DFT results

Mo1 Se3 Te1 V1 [No. 156] by rVV10 => calculated band gap E_g 0.00 eV
Cd2Mg2S3Se [R3m] by r2SCAN+D4 => calculated band gap E_g 2.26 eV
stannite silver zinc tin sulfide by HSE06 => calculated band gap E_g 1.38 eV
Al2 In3 Sb6 Sc1 [No. 25] by N12 => calculated band gap E_g 0.52 eV